First-principles data

Calculations on the band of the O-H stretch of hydrogen-bonded OH bonded to Si (one mode per cell) at the reacting site after the step O-Hf(C5H5)(NMe2)(OH)* + H2O → O-Hf(C5H5)(OH)2* + HNMe2 (earlier: HfCp(NMe2)3 binds at O-H and loses NMe2 as HNMe2, then H2O replaces the grafted group's NMe2 with OH, releasing HNMe2) on α-cristobalite SiO2(101) surface with 4.9 single silanol groups per nm² (simulation cell of 1.6 nm²) with r2SCAN+rVV10 (remark: not checked against measurements; the product may have lower forms) yield an out-of-plane IR intensity per cell of 180 km/mol.

With DD-r2SCAN, we obtain for Si on C's site next to vanadium (V, which isn't a vacancy) on Si's site in 4H-SiC (space group P63mc) (in its lowest form at each charge) (remark: not checked against measurements) a lowest principal elastic dipole moment at charge 0 (positive sign: defect expands the lattice) of 14.0 eV, an intermediate eigenvalue of the elastic dipole tensor in charge state 0 (positive for lattice expansion) of 29.8 eV and a highest principal component of the elastic dipole tensor, P_max (charge state 0, positive for expansion of the host) of 30.1 eV.

Calculations on CuPd (space group Pm-3m) (fully relaxed (110)[1-11] shear deformation) with r2SCAN (remark: so low a stress is rough, and there may be a later peak) yield a τ_true(γ = 1.4%) of 0.38 GPa and a τ_true(γ = 3.5%) of 0.87 GPa.

With DD-r2SCAN, we obtain for a strontium–vacancy defect pair (Sr_{La}–V_{O}) in hexagonal lanthanum sesquioxide (energetically preferred configuration in each charge state) (remark: the supercell may bias an open shell's anisotropy; not checked against measurements) a lowest principal elastic dipole moment at charge 0 (positive sign: defect expands the lattice) of 2.5 eV, an intermediate eigenvalue of the elastic dipole tensor in charge state 0 (positive for lattice expansion) of 5.8 eV and a highest principal component of the elastic dipole tensor, P_max (charge state 0, positive for expansion of the host) of 6.7 eV.

Calculations on a nickel-on-titanium substitution (Ni_{Ti}) in rutile (titanium(IV) oxide) (total spin moment of 0 μB in the 0 charge state and 1 μB in the -1 charge state) with HSE06 (remark: the same atoms are lower as another defect; the spin is unsure; depends on the cell's size) yield a generalised configuration coordinate offset ΔQ between the 0 and -1 charge states of 2.99 amu^½ Å and a largest atom displacement on changing charge state, 0/-1 of 0.16 Å.

Calculations on an O atom (bonded to 1 In, 1 Ga and 1 Zn; 2.51 Å from the defect) at an O vacancy holding one H (charge -1; as H on metal; the missing O was bonded to 1 In, 1 Ga and 1 Zn; nearest metals Ga at 1.6 Å, In at 1.9 Å, Zn at 1.9 Å, Ga at 3.2 Å and In at 3.5 Å) in InGaZnO4 (amorphous, quench rate = 3 K/ps) with r2SCAN (remark: such values missed their lab check; a learned potential made the glass; metals trap two of the electrons, and in HSE06 such forms are almost never as stable as charge +1; includes a lasting rearrangement of the glass; the sign means little, as η is near 1) yield a NQCC C_Q for ¹⁷O of -3.43 MHz and an asymmetry η_Q of the quadrupole coupling tensor of 0.95.

With RPBE//r2SCAN+rVV10, we obtain for the reaction SiHCl3(g) → SiCl3* + H* (dissociative adsorption; SiCl3 goes to the Ge rest atom and H to the Ge adatom) at an adatom and the nearest rest atom (bare Ge and bare Ge) on clean Ge(111)-(2×2) adatom reconstruction (surface supercell of 1.66 nm²) (remark: r2SCAN+rVV10 missed its lab check on barriers) a barrier height referenced to the adsorbed state of 0.82 eV, an apparent activation energy (TS relative to the separated reactants) of 1.03 eV, a reverse barrier of 0.25 eV and an E_a,overall (largest energy increase from any state to a later one) of 1.03 eV.

With HSE06 ΔSCF on r2SCAN geometries, we obtain for an O atom (neighbours Zn at 1.92 Å (which has 4 O), Zn at 1.94 Å (5 O), In at 2.12 Å (5 O), In at 2.23 Å (6 O)) in indium zinc oxide (amorphous, 1 In per 3 Zn) (pristine structure from quench run 7) (remark: not checked against measurements; a learned potential made the glass) an O 1s binding energy relative to the average for oxygen in the defect-free film of 0.18 eV.